First-principles data

Sn₂Pb₃MgS₆ (space group P3m1, No. 156), silver substituting for lead (site 1 of 3), 1 in 9 / rev-vdW-DF2 (remark: doubtful: it includes the strain energy of another functional's geometry) / substitution energy: 1.33 eV
Al₄PtCo₃ (space group P4/mmm, No. 123), zinc substituting for aluminum, 1 in 16 / GGA-PBEsol / substitution energy: 0.96 eV
CaZrV2O8 (space group I-4m2), Hf substituting for V (site 1 of 2), 1 in 6 / r²SCAN / substitution energy: 1.23 eV
TiHfGe (space group P4/nmm, No. 129), zirconium substituting for hafnium, 1 in 8 / r²SCAN / substitution energy: -0.22 eV